{"formula": "amorphous Al2O3 with 7.2×10¹⁴ OH/cm²", "case": "reaction O-H* + MoO2Cl2 → O-MoO2Cl* + HCl at a full inhibitor layer of bis(dimethylamino)dimethylsilane (bound by SiMe2(NMe2)2 + H* → SiC4H12N* + C2H7N; 1.8 per nm²), less one molecule per cell,, in-plane cell area 1.11 nm²", "xc": "r2SCAN+rVV10", "remark": "one patch of a glass that a learned potential made; the slab has a lower form", "atoms-in-molecules (AIM) charge of the reacting O atom at the transition state [e]": -1.30, "atoms-in-molecules (AIM) charge of the reacting H atom at the transition state [e]": 0.52, "atoms-in-molecules (AIM) charge of the reacting Mo atom at the transition state [e]": 2.57, "atoms-in-molecules (AIM) charge of the reacting Cl atom at the transition state [e]": -0.59}
{"formula": "the gas-phase dissociative electron attachment e⁻ + TaEtCl2 → TaEtCl⁻ + Cl", "xc": "CCSD(T)//ωB97X-D3(BJ)", "remark": "not checked against measurements; a ground state's spin is unsure", "minimum energy thermochemically required for the reaction at 0 K [eV]": 3.83}
{"formula": "monoclinic HfO2", "sg": "P2_1/c", "case": "H_i–H_i pair, charge 0, C1 symmetry, local vibrational mode: the 2nd highest of 4, a rattling of H2 mixed with its rotation, which is far from harmonic", "xc": "HSE06 at r2SCAN's lattice", "wave number within the harmonic approximation [cm⁻¹]": 1268}
{"formula": "*N2O → *N2 + *O over Cu(111)", "xc": "r2SCAN+rVV10//rev-vdW-DF2", "remark": "not checked against measurements", "reaction energy at infinite separation of the adsorbed species [eV]": -2.28}
{"formula": "amorphous Si3N4 film surface with NH2 and NH site densities of 4.3 and 4.3 nm⁻², respectively", "case": "reaction BuSH → SBu* + H* (by S-H scission, opening one of the surface's Si-N bonds; BuSH = butanethiol), A = 1.16 nm², P = 10 Pa", "xc": "transition-state theory on r2SCAN+rVV10", "remark": "this method missed its lab check on sticking probabilities; its edge-sharing tetrahedra may be unusually reactive; one patch of a glass that a learned potential made; the product can fall back, so it assumes a further step that takes 1 s; the slab has a lower form; with estimated vibrations", "lg(r_net / s⁻¹) per site, competing pathways excluded, T = 150 °C": -6.9, "lg(r_net / s⁻¹) per site, competing pathways excluded, T = 250 °C": -8.3, "lg(r_net / s⁻¹) per site, competing pathways excluded, T = 350 °C": -9.3, "lg(r_net / s⁻¹) per site, competing pathways excluded, T = 450 °C": -9.9}
{"formula": "gas-phase reaction CrO2(NEtMe)2 → CrO2(NEtMe) + NEtMe", "xc": "CCSD(T)//PBE0-D3(BJ)", "remark": "not checked against measurements", "ΔH_diss(298 K) of the bond [kJ/mol]": 250.8}
{"formula": "surface reaction SiClI3* → SiI3* + Cl* on the Si-terminated PtSi(011) surface (axes b < a < c)", "xc": "harmonic transition-state theory on optB88-vdW//rev-vdW-DF2", "remark": "the same calculation in rev-vdW-DF2 missed its lab check on barriers; a pose with a barely broken bond is lower; the path may rise further; it probably has a faster way to split; only an estimate, as no saddle converged", "lg(k_fwd/s⁻¹) at 200 °C": 12.2, "lg(k_fwd/s⁻¹) at 300 °C": 12.3, "lg(k_fwd/s⁻¹) at 400 °C": 12.4, "log10 of the reverse rate coefficient in s⁻¹ per surface site at 300 °C, for unit coverages of the reacting species": -1.2}
{"formula": "the reaction cyclo[C(CC)CCC(CH2)CHCH]* → cyclo[C(CC)CCC(CH)CHCH]* + H* on Ru(10-15)", "xc": "rev-vdW-DF2", "remark": "not checked against measurements", "reaction energy at infinite separation of the adsorbed species [eV]": 0.27}
{"formula": "zinc-blende GeSi", "sg": "F-43m", "case": "Y on Si's site, ordered model, charge +1, Y relaxed off the site", "xc": "r²SCAN", "remark": "rough, as its electronic state depends on the k-points", "d(Y–Ge) for the nearest Ge atom among the neighbours of Y and of its original site [Å]": 2.69, "d(Y–Ge) for the 2nd closest Ge neighboring Y or its starting site [Å]": 2.72, "Y···Ge contact distance for the 3rd to 4th closest of the Ge atoms adjacent to Y or to its site before relaxation [Å]": 2.85}
{"formula": "the reaction H2O* → OH* + H* on Mo(110) precovered with 8.0 O per nm²", "case": "1.12 nm² cell", "xc": "rev-vdW-DF2", "remark": "not checked against measurements", "reaction energy at infinite separation of the adsorbed species [eV]": -0.85}
{"formula": "H_i defect in amorphous In-Ga-Zn oxide, cation ratio In:Ga:Zn = 1:3:6", "case": "mean over samples, Fermi level at the conduction band minimum, against ½H2", "xc": "HSE06", "remark": "a learned potential made the glass; not checked against measurements", "site-minimum formation energy, charge +1 [eV]": -0.76, "formation energy at the energetically preferred site for net charge -1, taking only the hydride form for the -1 state [eV]": 0.25}
{"formula": "gas-phase dissociation Ti(OEt)3⁺ → Ti(OEt)2⁺ + OEt", "xc": "ωB97M-V//ωB97X-D3(BJ)", "remark": "not checked against measurements; a structure keeps a stray imaginary mode", "reaction energy for dissociation at 0 K [eV]": 4.17}
{"formula": "CCCCC* fragmentation step giving CCC* + C2* on a RhAl(110) slab with an Al/Rh mixed termination", "xc": "harmonic transition-state theory on RPBE//rev-vdW-DF2", "lg(k_fwd/s⁻¹) at 200 °C": -7.4, "lg(k_fwd/s⁻¹) at 300 °C": -4.0, "lg(k_fwd/s⁻¹) at 400 °C": -1.6, "log10 of the reverse rate coefficient in s⁻¹ per surface site at 300 °C, for unit coverages of the reacting species": 2.0}
{"formula": "fluorinated β-Ga2O3(010), with 11.6 F per nm²", "case": "reaction Ga(SCH3)2* + F* → Ga vacancy + GaF(SCH3)2(g) at a top Ga atom (originally bonded to 3 F and 2 O), 1.37 nm² cell", "xc": "r2SCAN+rVV10", "remark": "not checked against measurements; a state may be metastable; the surface is metastable, as it has a lower form", "energy change on desorption of the etch product [eV]": 5.56}
{"formula": "amorphous In-Ga-Zn oxide (In:Ga:Zn = 2:1:1)", "case": "O atom (bonded to 1 In, 2 Ga and 1 Zn; to 2 In and 2 Ga without the defect; 3.55 Å from the defect) at interstitial H (charge -1; as a hydroxyl; nearest metals Ga at 2.4 Å, Ga at 2.7 Å, In at 2.7 Å, Ga at 2.8 Å and Ga at 3.1 Å)", "xc": "HSE06 on r2SCAN geometries", "remark": "such values missed their lab check; a learned potential made the glass; the structure isn't a minimum in HSE06; it may ionize in a larger cell; metals trap two of the electrons, and in HSE06 such forms are almost never as stable as charge +1; the sign means little, as η is near 1", "¹⁷O quadrupolar coupling constant C_Q [MHz]": 3.88}
{"formula": "HfF4(100) + 1 HfF4 unit", "case": "ligand transfer F* + HCl → Cl* + HF, which hands Cl to the added Hf atom (originally bonded to 6 F), 1.52 nm² slab cell", "xc": "r2SCAN+rVV10", "bond distance of the new Cl–Hf bond in the final state [Å]": 2.33}
{"formula": "Al", "sg": "Fm-3m", "case": "in tension along [100], other stresses relaxed", "xc": "r²SCAN", "remark": "past the first instability in r2SCAN", "strain perpendicular to both the pulling direction and [010] at 20% axial extension [%]": -3.6, "strain perpendicular to both the pulling direction and [010] at 22.5% axial extension [%]": -3.7, "strain perpendicular to both the pulling direction and [010] at 25% axial extension [%]": -3.9, "strain perpendicular to both the pulling direction and [010] at 27.5% axial extension [%]": -4.0, "strain perpendicular to both the pulling direction and [010] at 30% axial extension [%]": -4.2, "strain perpendicular to both the pulling direction and [010] at 32.5% axial extension [%]": -4.3}
{"formula": "Ga vacancy near the interface of Al2O3 on GaN(0001)", "case": "interface 1: Ga-polar GaN(0001) against Al2O3, site 6.1 Å into GaN with 4 N neighbours", "xc": "HSE06", "remark": "one site in one model; this method missed its lab check", "A_iso(14N) of the atom with the highest spin population, q = 0 [MHz]": 12.5}
{"formula": "reduced-density amorphous SiO2", "case": "one CO2 molecule, at one supercell's bottleneck, ringed by 9 Si and 9 O atoms and centred 2.83 Å from the nearest atom of the empty host, with a closest C–O contact of 2.89 Å", "xc": "r2SCAN+rVV10", "remark": "the glass is a bond-switching model", "jump distance [Å]": 2.7, "net displacement of the most displaced host atom in the barrier-crossing event [Å]": 0.1, "activation energy for that single hop out of the shallower well (coarser computational settings) [eV]": 0.11, "ETS − E(deeper site) for that single hop at coarser settings [eV]": 0.18}
{"formula": "Al(C2H5)3I* → Al(C2H5)3* + I* on the Al-terminated Al3Ti(110) surface", "xc": "RPBE//rev-vdW-DF2", "remark": "only an estimate, as no saddle converged; a reactant or product has no intact minimum", "activation energy from the adsorbed reactant [eV]": 0.28}
{"formula": "wurtzite GaN", "sg": "P63mc", "case": "P on N's site next to interstitial F, charge +3, atom: Ga with 2 N at 1.83 to 1.85 Å and 1 P at 2.15 Å, 2.2 Å from the defect", "xc": "r²SCAN", "QTAIM atomic charge of Ga in the ground state [e]": 1.27, "defect-induced change in the Bader charge on gallium [e]": -0.34}
{"formula": "one Nb atom on free-standing graphene with a six-atom hole (one ring) whose 6 rim atoms are replaced by N", "xc": "r2SCAN+rVV10", "remark": "this method missed its lab check", "E_ads at the most favorable site, referenced to the isolated atom, positive for binding [eV]": 6.73, "E_f at the lowest-energy site (μ_Nb = bulk Nb) [eV]": 0.03, "energy relative to an adatom on the pristine sheet at its deepest site [eV]": -5.49}
{"formula": "reaction of [Co(H2O)6]²⁺ with H2PO4⁻ in water to give [Co(H2PO4)(H2O)5]⁺ and H2O", "case": "ligand, in any protonation state: phosphate", "xc": "ωB97M-V/SMD//B3LYP-D4 with 12 explicit outer waters", "remark": "this method missed its lab check; the method's mean absolute error on like measurements is 1.8 log units", "base-10 logarithm of the binding constant K at 25 °C": 1.9, "standard free energy of reaction (ΔG°_r, 25 °C) [kJ/mol]": -11.0}
{"formula": "Be-substituted rocksalt MgO (2 Be_Mg per 16-f.u. cell)", "case": "one quasi-random cell, (111) film clamped to the lattice of NbN, space group P1, pseudocubic axes a ≤ b ≤ c", "xc": "PBEsol", "remark": "the same calculation in PBEsol on the r2SCAN+rVV10 structure missed its lab check", "electronic contribution to the permittivity along a": 3.26, "ε∞ (E ∥ b)": 3.26, "c-axis electronic dielectric constant": 3.28}